Calculated properties

At the PBEsol level, ZrTiN2 (P4/nmm) (2 + 2 superlattice) shows a resistivity ρ at 300 K of 25.7 micro-ohm cm.